Simulation summary

compound & symmetry & functional & ρ$_{calc}$ [g/cm³] & energy relative to the most stable decomposition products [meV per atom] & crystal binding energy relative to isolated atoms [eV/atom] & density of states at the Fermi level [per eV per atom] \\
\hline
V$_3$Ta$_3$C & #227 & r2SCAN & 11.79 & 21 & 6.85 & 0.85 \\